Computed values

Calculations on P63mc CdSe(11-20) on Pbca ZnAs(100) with r2SCAN+rVV10 yield a W_sep of 0.69 J m-2, a shortest interatomic distance across the interface of 2.60 Å and an interfacial dipole of -0.27 eV.
With r2SCAN+rVV10, we obtain for a cubic GaSb (100)/rock-salt LiI (100) junction a W_sep of 0.42 J m-2, a shortest interatomic distance across the interface of 2.99 Å and an interfacial dipole of 0.39 eV.
Calculations on the RuZn₃/Ge (001) metal-semiconductor junction with r2SCAN with HSE06 band edges (remark: this method failed its lab check) yield a barrier height ΦBn of 0.63 eV and a barrier height ΦBp of 0.02 eV.
With DFT (r2SCAN), we obtain for the VPd₂/SiGe (110) metal-semiconductor junction a specific interface energy γi of -0.55 J m-2.